First-principles data

| Compound | Symmetry | Theory | Result |
|---|---|---|---|
| SrAg7Zn5 | Imm2 | r²SCAN | states at the Fermi level per eV per atom of its element (Sr 4d) 0.64; states at the Fermi level per eV per atom of its element (Ag 4d) 0.039; states at the Fermi level per eV per atom of its element (Zn 3d) 0.007 |
| ScAg4Zn5 | P4/mmm, tetragonal | r²SCAN | states at the Fermi level per eV per atom of its element (Sc 3d) 1.31; states at the Fermi level per eV per atom of its element (Ag 4d) 0.037; states at the Fermi level per eV per atom of its element (Zn 3d) 0.007 |
| Hf2Co12P7 | P-6, hexagonal | r²SCAN | states at the Fermi level per eV per atom of its element (Hf 5d) 0.32; states at the Fermi level per eV per atom of its element (Co 3d) 0.36; states at the Fermi level per eV per atom of its element (P 3p) 0.12 |
| Pd3Cu2Ga | Cmmm | r²SCAN | states at the Fermi level per eV per atom of its element (Pd 4d) 0.18; states at the Fermi level per eV per atom of its element (Cu 3d) 0.13; states at the Fermi level per eV per atom of its element (Ga 4s) 0.049; states at the Fermi level per eV per atom of its element (Ga 4p) 0.35 |
| Y2Pd6Ge | P-3m1, trigonal | r²SCAN | states at the Fermi level per eV per atom of its element (Y 4d) 0.35; states at the Fermi level per eV per atom of its element (Pd 4d) 0.21; states at the Fermi level per eV per atom of its element (Ge 4s) 0.053; states at the Fermi level per eV per atom of its element (Ge 4p) 0.75 |
| In5Te6 | C2/m, monoclinic | r²SCAN+rVV10 | states at the Fermi level per eV per atom of its element (In 5s) 0.19; states at the Fermi level per eV per atom of its element (In 5p) 0.11; states at the Fermi level per eV per atom of its element (Te 5s) 0.013; states at the Fermi level per eV per atom of its element (Te 5p) 0.18 |
| Y8As3PS3 | R-3m, rhombohedral | r²SCAN | states at the Fermi level per eV per atom of its element (Y 4d) 0.70; states at the Fermi level per eV per atom of its element (As 4s) 0.003; states at the Fermi level per eV per atom of its element (As 4p) 0.10; states at the Fermi level per eV per atom of its element (P 3p) 0.042; states at the Fermi level per eV per atom of its element (S 3p) 0.072 |
| Ba2MgAlTe5 | Cmc2_1, orthorhombic | r²SCAN+rVV10 | states at the Fermi level per eV per atom of its element (Ba 5d) 0.12; states at the Fermi level per eV per atom of its element (Al 3p) 0.035; states at the Fermi level per eV per atom of its element (Te 5s) 0.004; states at the Fermi level per eV per atom of its element (Te 5p) 0.82 |
| MnCo2ZnN | P4/mmm, tetragonal | r²SCAN | states at the Fermi level per eV per atom of its element (Mn 3d) 0.39; states at the Fermi level per eV per atom of its element (Co 3d) 0.89; states at the Fermi level per eV per atom of its element (Zn 3d) 0.015; states at the Fermi level per eV per atom of its element (N 2p) 0.17 |
| Y2IrAs | Amm2, orthorhombic | r²SCAN | states at the Fermi level per eV per atom of its element (Y 4d) 0.15; states at the Fermi level per eV per atom of its element (Ir 5d) 0.33; states at the Fermi level per eV per atom of its element (As 4s) 0.010; states at the Fermi level per eV per atom of its element (As 4p) 0.21 |
| La4FeAg | C2/c | r²SCAN | states at the Fermi level per eV per atom of its element (La 5d) 0.84; states at the Fermi level per eV per atom of its element (La 4f) 0.089; states at the Fermi level per eV per atom of its element (Fe 3d) 0.60; states at the Fermi level per eV per atom of its element (Ag 4d) 0.055 |
| Ca3ZnSn2 | Pnma, orthorhombic | r²SCAN | states at the Fermi level per eV per atom of its element (Ca 3d) 0.38; states at the Fermi level per eV per atom of its element (Zn 3d) 0.009; states at the Fermi level per eV per atom of its element (Sn 5s) 0.007; states at the Fermi level per eV per atom of its element (Sn 5p) 0.40 |